Simulation summary

alpha-quartz SiO2 (P3_221), nitrogen–copper defect pair (N_O–Cu_i), charge +1, spin 1/2, about C1 symmetry, nucleus: Si with 3 O at 1.60 to 1.64 Å and 1 N at 1.68 Å, 2.77 Å from the atom with the most spin, mean of 2 alike / r²SCAN on HSE06 geometries (remark: the isotropic part lacks core polarization) / A_iso(²⁹Si): 15.7 MHz / ²⁹Si anisotropic HFCC A_aniso (A∥ = A_iso + 2A_aniso): -0.66 MHz
c-Si, aluminum–nitrogen defect pair (Al_Si–N_Si), charge -1, spin 1/2, about Cs symmetry, nucleus: Si with 4 Si at 2.33 to 2.35 Å, 2.33 Å from the atom with the most spin / DD-PBE0 on HSE06 geometries (remark: the isotropic part lacks core polarization) / A_iso(²⁹Si): 9.22 MHz / ²⁹Si anisotropic HFCC A_aniso (A∥ = A_iso + 2A_aniso): -1.12 MHz
4H-SiC (P63mc), Al on Si's site next to interstitial C, 4H polytype, charge 0, spin 1/2, on the quasi-cubic site of Si, about Cs symmetry, nucleus: Si with 4 C at 1.80 to 1.86 Å, 1.8 Å from the atom with the most spin, mean of 2 alike / r²SCAN on HSE06 geometries (remark: the isotropic part lacks core polarization) / A_iso(²⁹Si): -92.5 MHz / ²⁹Si anisotropic HFCC A_aniso (A∥ = A_iso + 2A_aniso): -11.6 MHz
Si2N2O (Cmc2_1), aluminum–vacancy defect pair (Al_Si–Vac_N), charge -1, spin 1/2, about C1 symmetry, nucleus: Si with 1 O at 1.65 Å and 2 N at 1.74 to 1.77 Å, 2.99 Å from the atom with the most spin / r²SCAN on HSE06 geometries (remark: the isotropic part lacks core polarization) / A_iso(²⁹Si): -644 MHz / ²⁹Si anisotropic HFCC A_aniso (A∥ = A_iso + 2A_aniso): -32.4 MHz
zinc-blende SiGe, boron–vacancy defect pair (B_Si–Vac_Si), an ordered alloy, charge -1, spin 1, about Cs symmetry, nucleus: Si with 4 Ge at 2.40 to 2.42 Å, 4.44 Å from the atom with the most spin, mean of 2 alike / DD-PBE0 on HSE06 geometries (remark: the isotropic part lacks core polarization) / A_iso(²⁹Si): -12.3 MHz / ²⁹Si anisotropic HFCC A_aniso (A∥ = A_iso + 2A_aniso): -2.94 MHz
β-Si3N4 (P6_3/m), interstitial platinum (Pt_i), charge -1, spin 1/2, about C3h symmetry, nucleus: Si with 4 N at 1.72 to 1.74 Å, 3.97 Å from the atom with the most spin, mean of 6 alike / PBEsol on HSE06 geometries (remark: this charge is never the stable one; the isotropic part lacks core polarization) / A_iso(²⁹Si): 0.02 MHz / ²⁹Si anisotropic HFCC A_aniso (A∥ = A_iso + 2A_aniso): -0.36 MHz